1. BaSrTi2O6 [Cm], neutral Ti vacancy (site 1 of 2), 30-atom cell, from the pure elements: revPBE (remark: doubtful: it includes the strain energy of another functional's geometry) formation energy 14.2 eV
2. trigonal Zn6S4SeTe [No. 156], neutral Zn-site vacancy (site 3 of 6), 36-atom host supercell, chemical potentials taken from the elemental phases: PET-OMat-S+D3(BJ) (machine-learned potential) formation energy 2.7 eV
3. orthorhombic ordered Al0.5Ga0.5H3 [No. 74], neutral H-site vacancy (next to 2 Ga), 32-atom host supercell, chemical potentials taken from the elemental phases: DFT (LDA) formation energy 0.8 eV
4. trigonal In3GaTeSe3 [No. 156], neutral native Se interstitial, 32-atom host supercell, chemical potentials taken from the elemental phases: PET-OMat-S+D3(BJ) (machine-learned potential) formation energy 1.5 eV
5. HfTiGeSi3 [C2], neutral B interstitial, 36-atom cell, from the pure elements: r²SCAN+SOC (remark: doubtful: it includes the strain energy of another functional's geometry) formation energy 0.8 eV
6. cubic Mg2Si [No. 225], neutral Si-on-Mg antisite defect, 24-atom host supercell, Mg-rich regime: DFT (PBEsol) formation energy 1.8 eV
7. trigonal Cd5HgS6 [No. 156], neutral S-site vacancy (site 2 of 6), 36-atom host supercell, chemical potentials taken from the elemental phases: PET-OMat-S (machine-learned potential) formation energy 2.7 eV
8. monoclinic Si5C3Ge2 [No. 5], neutral Si-site vacancy (site 2 of 3), 30-atom host supercell, chemical potentials taken from the elemental phases: DFT (PBEsol) formation energy 3.7 eV
9. NaCl-type RbH, neutral Rb-site vacancy, 32-atom host supercell, H-rich regime: SCAN (remark: doubtful: it includes the strain energy of another functional's geometry) formation energy 2.7 eV
10. InGaS2 [P-6m2], neutral S vacancy (next to 3 In), 32-atom cell, from the pure elements: r²SCAN+D3(BJ) (remark: doubtful: it includes the strain energy of another functional's geometry) formation energy 2.4 eV
11. triclinic InAl2Sb3 [No. 1], neutral In-site vacancy (site 2 of 2), 24-atom host supercell, chemical potentials taken from the elemental phases: DFT (r2SCAN) (remark: doubtful) formation energy 2.8 eV
12. B6As [R-3m], neutral O interstitial, 56-atom cell, As-rich: DFT (PBEsol) formation energy -1.5 eV
13. cubic Ba2ZnWO6 [No. 225], neutral O-site vacancy, 40-atom host supercell, chemical potentials taken from the elemental phases: DFT (r2SCAN) formation energy 5.7 eV
14. Ga2AlN3 [P3m1], neutral Ga vacancy (site 2 of 4), 48-atom cell, from the pure elements: DFT (PBEsol) formation energy 7.5 eV
15. monoclinic SnGeSb4Te8 [No. 12], neutral Te-on-Sb antisite defect (site 2 of 2), 42-atom host supercell, chemical potentials taken from the elemental phases: DFT (LDA) (remark: doubtful: it includes the strain energy of another functional's geometry) formation energy 0.8 eV
16. monoclinic WNbSi4 [No. 12], neutral Si-on-W antisite defect, 36-atom host supercell, chemical potentials taken from the elemental phases: SevenNet-l3i5 (machine-learned potential) formation energy 3.0 eV